Calculated properties

Task: estimate the DD-r²SCAN result for $\mathrm{Ru_{Hf}}$ in baddeleyite-type HfO$_{2}$ (net spin 1 μB at charge -1 and 0 μB at charge -2) (remark: such values missed their lab check).
Answer: vertical emission energy if radiative (electron capture at charge -1) 1.04 eV and vertical photoionization energy (electron release from charge -2) 2.94 eV

Q: What does HISS give for $\mathrm{Re_{Zr}}$ in monoclinic ZrO$_{2}$ (No. 14) (net spin 2 μB at charge -1 and 1 μB at charge -2, in a metastable form at charge -1) (remark: one charge is never the lowest (negative U); the spin is unsure; a lower electronic state was found; the host also self-traps holes; such values missed their lab check)?
A: The vertical emission energy if radiative (hole capture at charge -2) is 4.50 eV.

Task: estimate the HSE06 result for a vacancy of As in zinc-blende GaAs (F-43m) (net spin 0 μB at charge +3 and 1 μB at charge +2) (remark: one charge is never the lowest (negative U); such energies were too low in their lab check).
Answer: vertical emission energy if radiative (electron capture at charge +3) 0.78 eV and vertical photoionization energy (hole release from charge +3) 0.57 eV

Q: What does DD-r²SCAN give for $\mathrm{Rh_{Al}}$ in α-Al$_{2}$O$_{3}$ (No. 167) (net spin 0 μB at charge 0 and 1 μB at charge -1) (remark: such values missed their lab check)?
A: The vertical emission energy if radiative (electron capture at charge 0) is 2.30 eV, the vertical photoionization energy (electron release from charge -1) is 5.64 eV, the vertical emission energy if radiative (hole capture at charge -1) is 4.50 eV and the vertical photoionization energy (hole release from charge 0) is 7.85 eV.

Task: estimate the DD-r²SCAN result for a vacancy of Si next to interstitial Li in diamond cubic Si (Fd-3m) (net spin 2 μB at charge +1 and 3 μB at charge 0) (remark: the spin is unsure; such values missed their lab check).
Answer: vertical emission energy if radiative (electron capture at charge +1) 0.83 eV, vertical photoionization energy (electron release from charge 0) 1.11 eV and vertical photoionization energy (hole release from charge +1) 0.32 eV

Task: estimate the HSE06 result for $\mathrm{V_{C}}$ in 4H-SiC (on the quasi-cubic site of C, net spin 0 μB at charge +2 and 1 μB at charge +1) (remark: such energies were too low in their lab check).
Answer: vertical emission energy if radiative (electron capture at charge +2) 0.93 eV, vertical photoionization energy (electron release from charge +1) 2.10 eV, vertical emission energy if radiative (hole capture at charge +1) 1.04 eV and vertical photoionization energy (hole release from charge +2) 2.21 eV

Q: What does HISS give for $\mathrm{Pd_{Si}}$ in beta-Si$_{3}$N$_{4}$ (No. 176) (net spin 3 μB at charge -1 and 2 μB at charge -2) (remark: the spin is unsure; such values missed their lab check)?
A: The vertical emission energy if radiative (electron capture at charge -1) is 2.92 eV, the vertical photoionization energy (electron release from charge -2) is 4.39 eV, the vertical emission energy if radiative (hole capture at charge -2) is 2.23 eV and the vertical photoionization energy (hole release from charge -1) is 3.71 eV.

Task: estimate the r2SCAN result for C on O's site in beta-Ga2O3 (C2/m) (on the O site with 3 Ga neighbours at a mean 1.91 Å, net spin 0 μB at charge +2 and 1 μB at charge +1, in a metastable form at charge +1) (remark: one charge is never the lowest (negative U); the host also self-traps holes; such energies were too low in their lab check).
Answer: vertical emission energy if radiative (hole capture at charge +1) 0.54 eV